When MgCu2-type ScNi₂ is calculated with DFT-r2SCAN, the shear modulus G is 67 GPa and the elastic modulus is 177 GPa. We ran DFT-r2SCAN on monoclinic Mo₃N₂ [C2/m] and found that its shear modulus G is 167 GPa and its elastic modulus is 431 GPa. When orthorhombic La₇Sn₃N₂ [Cmmm] is calculated with DFT-r2SCAN, the shear modulus G is 30 GPa and the elastic modulus is 77 GPa. We ran DFT-r2SCAN on monoclinic barium orthotitanate and found that its shear modulus G is 32 GPa and its elastic modulus is 82 GPa. When tetragonal Mn₃Ru [P4/mmm] is calculated with DFT-r2SCAN, the shear modulus G is 77 GPa and the elastic modulus is 194 GPa. We ran r²SCAN+rVV10 on monoclinic HgPdP₂O₇ [C2/c] and found that its shear modulus G is 25 GPa and its elastic modulus is 63 GPa. When Y2CuGaGe2 [Pmm2] is calculated with DFT-r2SCAN, the shear modulus G is 64 GPa and the elastic modulus is 157 GPa. When orthorhombic SrCa₂Ga₄ [Immm] is calculated with DFT-r2SCAN, the shear modulus G is 29 GPa and the elastic modulus is 71 GPa.